Computed values

Formula; Space group; Method; Remark; Result
monoclinic BiPtAlSe4; C2/m, monoclinic; r²SCAN+rVV10; -; formation energy -0.53 eV/atom
CaFeO2; R-3m; r²SCAN+U; the magnetic order is undecided; magnetic moment 0.00 μB/atom